With HSE06, we obtain for Na on Zn's site next to Si on Zn's site in wurtzite ZnO in P63mc (in its lowest form at each charge) (remark: not checked against measurements) a formation energy change ΔE_form at the VBM for defect charge +1 and a -1.5% hydrostatic change in cell volume of 41 meV, a formation energy change ΔE_form at the VBM for defect charge +1 and a +1.5% hydrostatic change in cell volume of -49 meV, an E_form(ε_biax = -2%) − E_form(ε_biax = 0), (001) plane, q = +1, EF = EV of 120 meV, an E_form(ε_biax = +2%) − E_form(ε_biax = 0), (001) plane, q = +1, EF = EV of -165 meV, a ΔE_form (-1% strain, uniaxial stress ∥ [100], q = +1, EF at VBM, most stable orientation) of 25 meV and a ΔE_form (+1% strain, uniaxial stress ∥ [100], q = +1, EF at VBM, most stable orientation) of -20 meV. Calculations on the Na_{Mg}–B_{Mg} pair in MgO in Fm-3m, cubic (charge -1, spin 1/2, about Cs symmetry, nucleus: B with 3 O at 1.52 to 1.57 Å, 2 Mg at 2.53 Å and 1 Na at 2.56 Å, part of the defect and with the most spin) with DD-PBE0 on HSE06 geometries yield an isotropic component of the boron-11 hyperfine interaction of 647 MHz, an axial part b of the boron-11 hyperfine tensor (where A∥ = a + 2b) of 38.7 MHz, a nuclear quadrupole coupling constant of ¹¹B of -1.53 MHz and a Voronoi spin population of the atom of 0.664 electrons. Calculations on an H atom (neighbours Ga at 1.68 Å (which has 4 O), Zn at 1.93 Å (3 O); nearest O at 2.60 and 2.66 Å) at an O vacancy holding one H (charge 0; as H on metal; the missing O was bonded to 1 Ga and 3 Zn; nearest metals Ga at 2.0 Å, Zn at 2.0 Å, Zn at 2.5 Å, Zn at 2.5 Å and Zn at 2.8 Å) in amorphous Ga-Zn-O with Ga:Zn = 1:2 with r2SCAN (remark: not checked against measurements; a learned potential made the glass; this form is never the stable one in HSE06) yield a ¹H a_iso of 46.5 MHz, a principal ¹H hyperfine coupling constant of least magnitude of 43.3 MHz, a ¹H hyperfine coupling tensor principal component (intermediate in magnitude) of 44.7 MHz and a strongest principal hyperfine coupling to the hydrogen-1 nucleus of 51.5 MHz. With rev-vdW-DF2, we obtain for the band of the bend of OH bonded to Si (the 2nd highest in wavenumber of 3 such; one mode per cell) at the reacting site after the step O-H* + SiMe3(NC4H8) → O-SiMe2(NC4H8)* + CH4 on amorphous SiO2 with 4.1 OH per nm² (1.5 nm² cell) (remark: not checked against measurements; one small patch, and a learned potential made the glass; the product may have lower forms) an infrared intensity I⊥ (per cell, field perpendicular to the surface plane) of 15 km/mol. Calculations on an O atom (bonded to 3 Ga; 3.95 Å from the defect) at an O vacancy (charge 0; the missing O was bonded to 3 Ga; nearest metals Ga at 1.4 Å, Ga at 1.7 Å, Ga at 2.3 Å, Ga at 3.0 Å and Ga at 3.6 Å) in amorphous Ga2O3 with HSE06 on r²SCAN geometries (remark: such values missed their lab check; a learned potential made the glass) yield a ¹⁷O C_Q of 5.60 MHz. With HSE06 on r²SCAN geometries, we obtain for a Zn atom (bonded to 4 O; 3.84 Å from the defect) at interstitial H (charge -1; as a hydroxyl; nearest metals Zn at 2.3 Å, Zn at 2.5 Å, Zn at 2.8 Å, Zn at 3.0 Å and Zn at 3.4 Å) in amorphous Ga-Zn oxide (Ga:Zn = 1:5) (remark: such values missed their lab check; a learned potential made the glass; metals trap two of the electrons, and in HSE06 such forms are almost never as stable as charge +1; includes a lasting rearrangement of the glass) a nuclear quadrupole coupling constant C_Q of ⁶⁷Zn of 20.3 MHz. Calculations on a C atom (bonded to O and Co, and to 3 Ru of the surface; one of 4 alike) of intact adsorbed dicobalt hexacarbonyl tert-butylacetylene on pristine Ru(0001) (surface coverage 0.63 nm⁻²) with RPBE ΔSCF on r²SCAN+rVV10 geometries (remark: not checked against measurements; partly dissociated, with a bond stretched by over 18%) yield a core-level C 1s binding-energy shift (relative to C bonded to O and Co in gaseous CCTBA, a mean over 6 such atoms, after adding the adsorbate-free surface's work function) of -2.77 eV. With r2SCAN, we obtain for an O atom (bonded to 3 In; 3.47 Å from the defect) at an O vacancy (charge +2; the missing O was bonded to 4 In; nearest metals In at 2.1 Å, In at 2.2 Å, In at 2.4 Å, In at 2.7 Å and In at 3.2 Å) in amorphous In-Ga-O with In:Ga = 2:1 (remark: such values missed their lab check; a learned potential made the glass) a ¹⁷O C_Q of 4.41 MHz and an EFG asymmetry parameter η of 0.61. Calculations on an extra Rh atom in amorphous SiO2 of low density (charge -1, mean over cells' lowest sites) with r2SCAN (remark: the glass is a bond-switching model) yield a net atomic charge of Rh from Bader analysis of -0.53 e and a total spin moment of the cell of 0.0 μ_B. With transition-state theory on r²SCAN+rVV10, we obtain for the reaction Nb-O + HF → Nb-F + H-O of one molecule with one Nb-O bond in Nb2O5 (amorphous) (for one representative 2 Å Nb–O bond, attacked Nb coordinated by 6 O, leaving O by 2 Nb, Nb–O–Nb angle 163°) (remark: not checked against measurements; a learned potential made the glass; other bonds change too; includes the molecule's move from another atom, where it may react more easily; the attacked bond doesn't fully break; no tunnelling or back reaction) a log10(A/s⁻¹) at 25 °C (ZPE term included in A) of 13.5, a log10(A/s⁻¹) at 400 °C (ZPE term included in A) of 13.1 and a log10(A/s⁻¹) at 900 °C (ZPE term included in A) of 13.0. Calculations on the H3O⁺-assisted cleavage of the Si-Si bond in the silicon model cluster Si(SiH3)2F-SiH3 by HF in water (3 extra explicit H2O, [preassociated etchant] = 1 M, associative mechanism) with PBE0-D3(BJ)/SMD//B3LYP-D4 (remark: this method missed its lab check; the change with temperature is unreliable) yield a log10(k_Eyring/s⁻¹) per bond at 80 °C with 1 mol/L pre-associated etchant of -9.0. With HSE06, we obtain for an O vacancy with added Se near the interface of amorphous SiO2 on amorphous InGaZnO4 (0.8 Å into the amorphous InGaZnO4 from interface 1) (remark: one site in one model) a M_tot (spin) for charge state +1 of 1 μ_B, a nearest-neighbor distance of the Se atom, to Si, charge state +1 of 2.313 Å, an intrinsic atomic orbital charge, Se atom, q = +1 of 0.02 e and a max. Hirshfeld spin per atom (Se, q = +1) of 0.63 μ_B. With HSE06 on r²SCAN geometries, we obtain for an In atom (with a share of the trapped electrons; neighbours O at 2.09, 2.15, 2.22 and 2.27 Å; nearest metal Zn at 2.61 Å; 2.78 Å from the defect) at interstitial H (charge -1; as a hydroxyl; nearest metals Zn at 2.3 Å, Zn at 2.5 Å, Zn at 2.5 Å, Zn at 2.5 Å and In at 2.8 Å) in amorphous In-Zn-O with In:Zn = 1:5 (remark: such values missed their lab check, which had only other elements; a learned potential made the glass; it may ionize in a larger cell; metals trap two of the electrons, and in HSE06 such forms are almost never as stable as charge +1; includes a lasting rearrangement of the glass; the sign means little, as η is near 1) a C_Q(¹¹⁵In) of -157 MHz and an EFG asymmetry parameter η of 0.76. Calculations on the H_{i}–S_{O} pair in m-HfO2 (charge +3, on the O site with 3 Hf at 2.04 to 2.14 Å, atom: Hf with 6 O at 2.02 to 2.30 Å and 1 S at 2.50 Å, 2.3 Å from the defect) with r2SCAN yield a ground-state Bader charge of Hf of 2.56 e and a change in Hf Bader charge relative to the perfect crystal of -0.09 e. Calculations on a C atom (bonded to 3 H and C) of intact adsorbed EtOH on bare anatase TiO2(101) (coverage 0.86 per nm²) with r²SCAN+rVV10 yield a d(C–H) of 1.09 Å, a C–C bond length of 1.51 Å and a z − z(top heavy atom of the adsorbate-free surface) of 2.6 Å. With RPBE//r²SCAN+rVV10, we obtain for the reaction Ge-H* + SiH(NMe2)3 → Ge-SiH(NMe2)2* + HNMe2 (ligand exchange on a hydrogen-ended surface) on Ge(100)-(2×1), with one H on each dimer atom (1.28 nm² cell) (remark: not checked against measurements; includes a rearrangement after desorption) an effective energy barrier including the desorption step (largest climb from any state to any later state) of 1.41 eV.